{"compound": "an N vacancy near the interface of Si2N2O on Si(001)", "system": "3.3 Å into the amorphous Si2N2O from interface 1, at a site bonded to 3 Si", "method": "r2SCAN", "remark": "one site in one model; shallow levels aren't counted", "thermodynamically stable charge state with the Fermi level at the Si valence band maximum [e]": 1, "equilibrium defect charge for the Fermi level at EC of Si [e]": 0.00}
{"compound": "amorphous InGaO_x (In/Ga = 1/5)", "system": "Ga atom (bonded to 4 O; 2.52 Å from the defect) at an O vacancy holding two H (charge +2; as one H on metal and a hydroxyl; the missing O was bonded to 3 Ga; nearest metals Ga at 1.8 Å, Ga at 2.1 Å, Ga at 2.1 Å, Ga at 3.1 Å and Ga at 3.6 Å)", "method": "r2SCAN", "remark": "not checked against measurements; a learned potential made the glass; without the cell's charged background, about 0.2 eV higher per unit of positive charge; with the core hole its sign may differ", "initial-state contribution to the Ga 1s binding energy shift from the average over Ga atoms in the defect-free film [eV]": 0.14, "initial-state gallium 1s core-electron binding energy minus that of the same atom without the defect [eV]": 0.39}
{"compound": "4H-SiC", "space_group": "No. 186", "system": "P_Si–Cl_C center, 4H polytype, charge +2, Cs symmetry, local vibrational mode: the 3rd highest of 3, mostly of atoms other than the defect's P, in a phonon gap", "method": "r2SCAN", "remark": "its lab check passed, but had no case like this", "mode frequency (harmonic) [cm⁻¹]": 667}
{"compound": "Ge(111), with one H on each top Ge atom", "system": "reaction Ge-H* + AlMe3 → Ge-AlMe2* + CH4 (ligand exchange on a hydrogen-ended surface), 1.25 nm² cell", "method": "r²SCAN+rVV10", "remark": "not checked against measurements", "pre-reaction adsorption energy, negative when bound [eV]": -0.45, "energy of the separated products relative to the separated reactants [eV]": -0.91, "reaction energy to the adsorbed product state, referenced to the separated reactants, before desorption [eV]": -1.10, "E_des (product) [eV]": 0.19}
{"compound": "AuSn", "space_group": "No. 194", "system": "(101̄0) surface, NiAs-type structure, 18.9 Å slab, relaxed in the 1×1 cell, cut between atomic planes 1.26 Å apart, with Sn outermost on both sides", "method": "r2SCAN", "workfunction [eV]": 4.37}
{"compound": "NH₃* + O* → NH₂* + OH* on Ru(101̄5) predosed to 8.9 O per nm²", "system": "1.35 nm² cell", "method": "harmonic transition-state theory on optB88-vdW//rev-vdW-DF2", "remark": "the same calculation in rev-vdW-DF2 missed its lab check on clean surfaces' barriers; the layer rearranges into a higher form than its reference, and a lower one may exist; the search may have missed a lower arrangement of the layer", "log10 k_fwd (s⁻¹ per site, unit coverages) at 200 °C": 0.6, "log10 k_fwd (s⁻¹ per site, unit coverages) at 300 °C": 2.8, "log10 k_fwd (s⁻¹ per site, unit coverages) at 400 °C": 4.3}
{"compound": "an O vacancy near the interface of SiO2 on Si(001) (model 3)", "system": "4.2 Å into the amorphous SiO2 from interface 1, at a site bonded to 2 Si", "method": "HISS", "remark": "one site in one model; one charge is only metastable; the same calculation in HSE06 missed its lab check", "thermodynamic charge-state transition energy (+2/+1) from the top of the silicon valence band [eV]": -0.46, "thermodynamic charge-state transition energy (+2/0) from the top of the silicon valence band [eV]": -1.52, "thermodynamic charge-state transition energy (+1/0) from the top of the silicon valence band [eV]": -2.59}
{"compound": "interstitial hydrogen in amorphous indium silicon zinc oxide (In:Si:Zn = 3:1:2)", "system": "charge -1, with H bonded to In at 1.72 Å, Zn at 1.76 Å, and 2.56 Å from the nearest O", "method": "r2SCAN", "remark": "a learned potential made the glass; this method's wavenumbers just missed their lab check", "highest-frequency H vibrational mode (harmonic) [cm⁻¹]": 1882, "Bader charge of the hydrogen atom [e]": -0.37}